- clean Ge(001)-(2×1) apart from the reaction site, reaction H* + Br* → HBr(g) (recombinative desorption) at the two atoms of one dimer (Ge-H and Sn-Br), 2.56 nm² supercell: r2SCAN+rVV10 (remark: other bonds change too; the saddle covers only part of the step; the saddle may be that of another motion) transition-state interatomic distance of the H–Br bond made in the reaction 1.43 angstrom, TS bond length of the Ge–H bond that is cleaved 3.33 angstrom, TS bond length of the Sn–Br bond that is cleaved 3.44 angstrom, lower bound on the imaginary mode frequency at the first-order saddle point 98 cm^-1